Computed values

DFT (r2SCAN) predicts that the cubic hafnium cobalt arsenide HfCoAs(110) surface [F-43m] (remark: on (110), next to Co and Hf) has a kinetic barrier to dissociative adsorption of N2 gas with the r2SCAN meta-GGA of 0.76 eV, a dissociation barrier of adsorbed N2 (r2SCAN) of 2.30 eV and a r2SCAN saddle-point energy for N2 dissociation of 0.76 eV.
DFT (r2SCAN) gives GdSc15O24 [C2] (remark: the magnetic order is undecided) a total magnetic moment per atom of 0.17 μB per atom.
DFT (r2SCAN) predicts that the (10-13) surface of SrWN2 [P63/mmc] has a work function of 2.10 eV.
r2SCAN+U predicts that monoclinic lithium magnesium nickel oxide LiMg3NiO5 [Cm] has a largest atomic magnetic moment of 0.96 Bohr magnetons, a saturation magnetization of 0.00 T and an energy change from FM to the most stable non-FM ordering of -86 meV per magnetic atom.